DFT results

Hf3Co2Zn3 (space group P-62m)
functional: r2SCAN
nearest neighbours (Hf–Co): 2.59 Å
nearest neighbours (Zn–Zn): 2.69 Å